We ran LDA on layered hexagonal phase of AlN with a lutetium cation fraction of 8.33%, constrained to stay flat (film constrained in plane to the (0001) net of the wurtzite phase, equibiaxial strain -1%, alloy modeled by one Al44Lu4N48 SQS) (remark: not checked against measurements) and found that its lattice constant a is 3.108 Å and its c-axis lattice parameter is 4.469 Å. We ran r2SCAN+rVV10 on halite-type ZnO with beryllium replacing 25% of the host cations (zero external stress, random alloy modelled by one Zn36Be12O48 SQS) (remark: not checked against measurements) and found that its lattice constant a is 4.222 Å. When wurtzite ZnO with S on 2.08% of the anion sites (stress-free, Zn48O47S cell) is calculated with PBEsol (remark: not checked against measurements), the lattice constant a is 3.240 Å and the c-axis lattice parameter is 5.233 Å. We ran r2SCAN on Ba2Pd (Pnma) (axes b < a < c) and found that its a is 8.328 Å, its lattice parameter b is 5.157 Å and its c-axis lattice parameter is 10.612 Å. We ran r2SCAN on wurtzite ZnO alloyed with Sr at 4.17% of the cation sites (zero external stress, random alloy modelled by one Zn46Sr2O48 SQS) (remark: not checked against measurements) and found that its lattice constant a is 3.264 Å and its c-axis lattice parameter is 5.239 Å. When Pca2₁ Hf0.5Zr0.5O2 with 6.25% Y on cation sites, compensated by vacancies on 1.56% of O sites ((001) film, in-plane biaxial strain +3%, a single quasi-random Hf15Zr15Y2O63 configuration) is calculated with LDA (remark: not checked against measurements), the lattice constant a is 5.363 Å, the lattice constant b is 5.163 Å and the c-axis lattice parameter is 4.946 Å. When wurtzite GaN alloyed with Sc at 66.7% of the cation sites (zero external stress, random alloy modelled by one Sc32Ga16N48 SQS) is calculated with r2SCAN, the lattice constant a is 3.550 Å and the c-axis lattice parameter is 4.672 Å. We ran PBEsol on h-BN-like bulk GaN (layers kept flat) with 2.08% cation-site Zn and 2.08% anion-site O substitution (zero external stress, random alloy modelled by one Ga47ZnN47O SQS) (remark: not checked against measurements) and found that its lattice constant a is 3.308 Å and its c-axis lattice parameter is 4.728 Å. We ran r2SCAN+rVV10 on layered hexagonal (held flat) AlN with In on 16.7% of the cation sites (clamped to the wurtzite phase's (0001) plane at -1% biaxial strain, one quasi-random Al40In8N48 cell) (remark: not checked against measurements) and found that its lattice constant a is 3.140 Å and its c-axis lattice parameter is 4.763 Å. When perovskite NaTaO3 (stress-free, space group Pnma, pseudocubic axes a ≤ b ≤ c) is calculated with r2SCAN+rVV10, the a is 3.866 Å, the lattice parameter b is 3.866 Å, the c-axis lattice constant is 3.871 Å and the V/Z is 57.84 Å3. We ran RPBE on Ti (P63/mmc) (remark: in r2SCAN the structure is unstable, or nearly so, even before it's strained) and found that its a is 2.966 Å and its c-axis lattice parameter is 4.694 Å. When AgO (P42/mmc) is calculated with RPBE, the a is 3.349 Å and the c-axis lattice parameter is 5.613 Å. We ran r2SCAN on Sn3Ti2 (Cmce) (a < c < b) and found that its a is 5.966 Å, its lattice parameter b is 19.994 Å and its c-axis lattice parameter is 7.024 Å. We ran r2SCAN+rVV10 on wurtzite GaN alloyed with Yb at 33.3% of the cation sites (zero external stress, random alloy modelled by one Ga32Yb16N48 SQS) (remark: not checked against measurements) and found that its lattice constant a is 3.370 Å and its c-axis lattice parameter is 5.265 Å. We ran PBEsol on halite-type AlN with gadolinium replacing 25% of the host cations (zero external stress, random alloy modelled by one Al36Gd12N48 SQS) (remark: not checked against measurements) and found that its lattice constant a is 4.365 Å. When layered hexagonal phase of AlN with a lutetium cation fraction of 16.7%, constrained to stay flat (film constrained in plane to the (0001) net of the wurtzite phase, equibiaxial strain 0%, alloy modeled by one Al40Lu8N48 SQS) is calculated with PBEsol (remark: not checked against measurements), the lattice constant a is 3.214 Å and the c-axis lattice parameter is 4.546 Å. When theta-TaN (P-6m2) is calculated with PBEsol, the a is 2.924 Å and the c-axis lattice parameter is 2.871 Å. In the lab, it shows a = 2.936, c = 2.886 Å (WC type). When wurtzite AlN alloyed with Sc at 4.17% of the cation sites (zero external stress, random alloy modelled by one Al46Sc2N48 SQS) is calculated with HSE06, the lattice constant a is 3.123 Å and the c-axis lattice parameter is 4.979 Å. We ran PBEsol on wurtzite Al0.75Sc0.25N alloyed with B at 8.33% of the cation sites ((0001) film, in-plane biaxial strain -2%, a single quasi-random Al32Sc12B4N48 configuration) (remark: not checked against measurements) and found that its lattice constant a is 3.147 Å and its c-axis lattice parameter is 5.050 Å. We ran r2SCAN+rVV10 on the 180° domain wall on the (10-10) plane in wurtzite Al0.667Y0.333N (IDB* (zigzag) domain wall, one random supercell of 216 sites, no configurational averaging) and found that its unit-cell parameter a in the single-domain state is 3.351 Å and its single-domain lattice constant c is 5.145 Å. We ran LDA on wurtzite AlN with La on 25% of the cation sites, with the dopants filling whole columns along c (stress-free, Al36La12N48 cell) (remark: not checked against measurements) and found that its lattice constant a is 3.281 Å and its c-axis lattice parameter is 5.224 Å. We ran r2SCAN on Cd2PtBa (Cmcm) (a < c < b) and found that its a is 4.488 Å, its lattice parameter b is 11.255 Å and its c-axis lattice parameter is 8.287 Å. When Pca21-phase Hf0.5Zr0.5O2 with germanium on 6.25% of its cation sites and charge-uncompensated vacancies on 1.56% of its O sites (zero external stress, random alloy modelled by one Hf15Zr15Ge2O63 SQS) is calculated with r2SCAN+rVV10 (remark: not checked against measurements), the lattice constant a is 5.267 Å, the lattice constant b is 5.024 Å and the c-axis lattice parameter is 5.067 Å. When Pca2₁ ZrO2 with 3.12% Be on cation sites, compensated by vacancies on 1.56% of O sites (zero external stress, random alloy modelled by one Zr31BeO63 SQS) is calculated with r2SCAN+rVV10 (remark: not checked against measurements), the lattice constant a is 5.270 Å, the lattice constant b is 5.077 Å and the c-axis lattice parameter is 5.073 Å. We ran LDA on wurtzite AlN alloyed with Y at 8.33% of the cation sites ((0001) film, in-plane biaxial strain +1%, a single quasi-random Al44Y4N48 configuration) (remark: not checked against measurements) and found that its lattice constant a is 3.181 Å and its c-axis lattice parameter is 4.945 Å. We ran r2SCAN+rVV10 on rocksalt-structured GaN with 33.3% of its cation sites taken by Mg and 16.7% by Ta (zero external stress, random alloy modelled by one Ga24Mg16Ta8N48 SQS) (remark: not checked against measurements) and found that its lattice constant a is 4.299 Å. We ran r2SCAN+rVV10 on polar orthorhombic (Pca21) Hf0.5Zr0.5O2 with Se on 3.12% of the anion sites (zero external stress, random alloy modelled by one Hf16Zr16O62Se2 SQS) (remark: not checked against measurements) and found that its lattice constant a is 5.289 Å, its lattice constant b is 5.087 Å and its c-axis lattice parameter is 5.087 Å. We ran r2SCAN on Zn-doped rocksalt Al0.67Sc0.33N with 12.5% cation substitution and charge-compensating vacancies on 4.17% of the nitrogen sites (zero external stress, random alloy modelled by one Al26Sc16Zn6N46 SQS) (remark: not checked against measurements) and found that its lattice constant a is 4.260 Å. When Zr-doped rutile TiO2 (4 Zr replacing Ti in 8 formula units) (single SQS, zero stress, space group Cm, ideal rutile axes with a ≤ b) is calculated with LDA (remark: not checked against measurements), the a is 4.688 Å, the lattice parameter b is 4.688 Å, the c-axis lattice constant is 3.079 Å, the V/Z is 33.83 Å3 and the largest cell-angle deviation Δθ_max from 90° is 0.5 °. When base-centered orthorhombic (BCO) NiTi (a < c < b) is calculated with r2SCAN, the a is 2.906 Å, the lattice parameter b is 9.367 Å and the c-axis lattice parameter is 3.974 Å. When rock salt Ga0.75Sc0.25N with Lu on 12.5% of the cation sites (stress-free, one quasi-random Ga30Sc12Lu6N48 cell) is calculated with r2SCAN (remark: not checked against measurements), the lattice constant a is 4.383 Å. We ran r2SCAN+rVV10 on perovskite CaTiO3 with 7 Hf for Ti in 8 formula units (one quasi-random cell, stress-free, space group P-1, pseudocubic axes a ≤ b ≤ c) (remark: not checked against measurements) and found that its a is 3.951 Å, its lattice parameter b is 3.960 Å, its c-axis lattice constant is 3.961 Å, its V/Z is 61.95 Å3, its mean bridging-anion bond angle between neighbouring octahedra is 147.0 ° and its largest cell-angle deviation Δθ_max from 90° is 1.8 °.